compound & space group & system & method & remark & result & measured \\
\hline
Ta6CN2 & P-31m & - & RPBE & - & H adsorption energy (RPBE) -1.15 eV & - \\
ScCoSn & Pnma & (101) face & r²SCAN & - & vacuum work function 3.76 eV & - \\
CuCdAlS$_3$ & C222$_1$ & - & r2SCAN+rVV10 & - & shear modulus G 27 GPa; Young's modulus 72 GPa & - \\
NaBiSe$_2$ & R$\bar{3}$m & - & r²SCAN & - & bulk modulus K 38 GPa & - \\
ZrNiCd & Cmcm & - & r²SCAN & - & net spin moment 0.00 μB per atom & - \\
TlIn$_5$Se$_7$ & P2$_1$/m & neutral thallium vacancy (V$_\text{Tl}$), Tl-rich limit & r2SCAN+rVV10 & - & formation energy 1.25 eV & - \\
Ag$_2$MgSnSeS$_3$ & Cm & - & r2SCAN+rVV10 & - & bulk modulus K 57 GPa & - \\
FeCo$_2$ & P4/mmm & (110) face & r²SCAN & - & adsorption energy of intact N$_2$ (r²SCAN) -0.36 eV & - \\
Hf$_3$Al$_2$ & P4/mbm & - & r²SCAN & - & atomic volume 19.6 Å³ per atom & - \\
Zr$_3$WN$_6$ & R3 & - & r²SCAN & - & net spin moment 0.00 μB per atom & - \\
CaLaAlO$_4$ & C2/m & - & HSE06 & - & computed minimum direct energy gap 5.25 eV; computed SOC-corrected band gap 4.94 eV; ρ 5.31 g/cm^3; decomposition energy (negative if stable) 32 meV/atom & - \\
Ta$_5$Ga$_2$Si & I4/mcm & - & r²SCAN & - & atomic volume 16.3 Å³ per atom & - \\
MgBeSi$_2$P$_4$ & I$\bar{4}$ & - & the study of doping limits (r2SCAN, against HSE06's band edges) & - & n-type doping limit (E$_{CBM}$ − E$_F$) -0.21 eV; p-type Fermi-level pinning energy above the valence-band maximum 0.81 eV; minimum of the electron and hole doping limits -0.21 eV & - \\
Dy$_3$Ni$_4$Si$_4$ & Immm & (107) face & RPBE & on (107), next to Dy, Ni and Si & DFT-RPBE N$_2$ dissociation barrier relative to the adsorbed molecule 0.97 eV; RPBE energy barrier for dissociative chemisorption of N$_2$(g) 0.42 eV; RPBE dissociative adsorption energy of N$_2$ (adjacent fragments) -0.40 eV; RPBE transition-state energy for N$_2$ dissociation 0.425 eV & - \\
Mo$_3$MnB$_4$ & Pm & - & r²SCAN & - & atomic volume 10.0 Å³ per atom & - \\
Lu$_2$RuSn$_2$ & Pbam & - & r²SCAN & - & average surface energy of the equilibrium crystal shape 1.18 J/m²; percentage area of the main crystallographic form in the equilibrium habit 32.1 %; particle flatness (Wulff model) 1.06; elongation of the Wulff shape 1.22; Wulff crystal sphericity 0.95; formation energy of a 5 nm nanoparticle -0.379 eV atom⁻¹ & - \\
Sr2PtTiO6 & I4/m & interstitial Li & the study of a defect (r2SCAN, against HSE06's band edges) & - & E$_{form}$ (mid-gap Fermi level, growth conditions favoring the defect) 2.40 eV; interstitial formation energy at mid-gap (elemental reference) -0.49 eV & - \\
chalcopyrite ZnSiP2 & I-42d & - & DD-RSH-CAM with spin-orbit coupling & - & computed E$_{gap}$ 2.02 eV & band gap 2.1 eV (chalcopyrite) \\
Zn$_2$Ga$_2$O$_5$ & R3m & (01$\bar{1}$2) face & r²SCAN & may be polar & surface energy 1.20 J/m² & - \\
Hf4N5 & I4/m & (001) surface & PET-MAD & - & non-dissociative H$_2$O adsorption energy for structures optimised and evaluated with a machine-learning interatomic potential -0.93 eV & - \\
Cu$_2$BeSiTe$_4$ & I$\bar{4}$2m & - & r²SCAN & - & atomic volume 25.1 Å³ per atom & - \\
YZrRu2 & P4/mmm & dilute Fe solute & PBEsol & - & ΔH$_{sol}$(Fe on Ru site) 0.76 eV; Ru-site substitutional solution enthalpy of Fe at solute saturation 0.76 eV; ΔV per Fe-for-Ru substitution -2.4 Å^3 & - \\
wurtz-stannite Li$_2$CdSnS$_4$ & - & (010) face & HSE06, as a correction to r2SCAN+rVV10 & - & ionization energy I from DFT-HSE06 6.73 eV; electron affinity (EA) from the HSE06 hybrid functional 3.63 eV & - \\
Be2SnSiAs4 & I-4 & (110) surface & r2SCAN+rVV10 & - & surface energy 1.04 J/m² & - \\
Al7VW12O48 & P1 & - & r²SCAN & - & ΔE$_f$ -2.57 eV atom⁻¹ & - \\
pyroxene CaCoGe$_2$O$_6$ & - & - & r²SCAN & - & ρ 4.75 g/cm^3; decomposition energy (negative if stable) 17 meV/atom; cohesive energy (E$_{coh}$) 5.21 eV atom⁻¹ & - \\
Ni6Pt5 & P1 & - & r²SCAN & - & net spin moment 0.63 μB per atom & - \\
ilmenite-type LiNbO$_3$ & R$\bar{3}$ & spin-paired calculation & r2SCAN+rVV10 & - & ΔE$_f$ -2.80 eV atom⁻¹ & LiNbO3 (hexagonal, R3c): formation enthalpy -1365.2 kJ/mol, or -2.8299 eV/atom (298 K) \\
Ag$_2$BiCuSe$_4$ & I$\bar{4}$2m & (110) face & r2SCAN+rVV10 & - & surface energy 0.39 J/m² & - \\
Tm3HfN4 & Cmmm & (010) surface & r²SCAN & - & surface energy 1.42 J/m² & - \\
Sr$_3$SbBO$_3$ & P6$_3$/mmc & - & G0W0@r2SCAN, before the exciton & - & computed G0W0 band gap without excitonic effects 3.73 eV & - \\
pyrochlore Lu$_2$Mn$_2$O$_7$ & - & - & HSE06 (on a learned potential's structures, which DFT didn't relax again where its forces were small, with any size correction from that potential's own relaxations, and in HSE06's lattice) & - & activation energy for oxygen migration in all three dimensions by the vacancy mechanism, calculated with HSE06 0.90 eV & - \\